Computed values

Compound & Symmetry & Theory & Remark & r²SCAN co-adsorption energy of adjacent NH3 fragments [eV] \\
\hline
(10-110) C1 Hf3 N4 Y2 surface & #166 & DFT (r2SCAN) & on (1 0 −1 10), N next to Y, H to N & -1.00 \\